Calculated properties

Compound	Space group	Functional	Bulk modulus K [GPa]
orthorhombic W5Ti3	#65	GGA-PBEsol	233